- tetragonal Ta₇Ni (I4/mmm), cell parameters taken from V₇Ni: HSE06 electronic density of states near the Fermi level (within about 0.2 eV) 0.441 states/eV per atom
- Au2CuSb (P4/mmm): WC electronic density of states near the Fermi level (within about 0.2 eV) 0.338 states/eV per atom, average vF 7.847 10⁵ m/s
- trigonal Cu₂TiN₂ (P-3m1): mTASK electronic density of states near the Fermi level (within about 0.2 eV) 0.162 states/eV per atom
- tetragonal CdHgS₂ (P4/mmm): HSE06 electronic density of states near the Fermi level (within about 0.2 eV) 0.144 states/eV per atom
- cubic Li₂CdSn (F-43m), cell parameters taken from Li₂MgSn: HSE06 electronic density of states near the Fermi level (within about 0.2 eV) 0.036 states/eV per atom
- monoclinic Sc₂Au₂In₃ (C2/m): PBEsol electronic density of states near the Fermi level (within about 0.2 eV) 0.385 states/eV per atom
- tetragonal CoTe (cobalt(II) telluride) (I4/m): r2SCAN+SOC electronic density of states near the Fermi level (within about 0.2 eV) 0.730 states/eV per atom
- rhombohedral Sc₂NiAlO₆ (R3): AM05 electronic density of states near the Fermi level (within about 0.2 eV) 0.423 states/eV per atom, spin polarization near the Fermi level 99.99 %, maximum local spin moment 0.725 Bohr magnetons
- tetragonal HgRhSi₂ (P4/nmm): PBEsol electronic density of states near the Fermi level (within about 0.2 eV) 0.300 states/eV per atom
- Rh4CuAl5 (P4/mmm), +2.4% biaxial strain in the (001) plane: HSE06 (remark: doubtful) electronic density of states near the Fermi level (within about 0.2 eV) 0.172 states/eV per atom
- orthorhombic Ta₃W₃Ti₂ (Immm), under 16 GPa: SG4 electronic density of states near the Fermi level (within about 0.2 eV) 1.022 states/eV per atom
- triclinic CuSe₂Br₆ (P-1), under 1 GPa: LDA electronic density of states near the Fermi level (within about 0.2 eV) 0.394 states/eV per atom
- Pt7Pd (Fm-3m), +0.75% biaxial strain in the (001) plane: LAK electronic density of states near the Fermi level (within about 0.2 eV) 1.835 states/eV per atom
- PtPd2Zn6 (C2/m), -2.25% biaxial strain in the (001) plane: r2SCAN electronic density of states near the Fermi level (within about 0.2 eV) 0.249 states/eV per atom, strain-induced change in total energy 4.140 meV/atom, average in-plane stress (σxx + σyy)/2 (tensile > 0) -2.239 GPa
- orthorhombic Cd₂LuPt (Cmcm), cell parameters taken from Cd₂LaPt: GAM electronic density of states near the Fermi level (within about 0.2 eV) 0.476 states/eV per atom
- TiCu3 (Fm-3m): r2SCAN electronic density of states near the Fermi level (within about 0.2 eV) 0.718 states/eV per atom, average vF 3.453 10⁵ m/s